Simulation summary

When sulfur replacing carbon next to sulfur replacing carbon in 4H-SiC (4H polytype, charge +1, Cs symmetry, atom: the defect's S, with 4 Si as neighbours) is calculated with HSE06 at r²SCAN's lattice, the highest single-atom vibrational wavenumber with all other atoms frozen is 418 cm-1.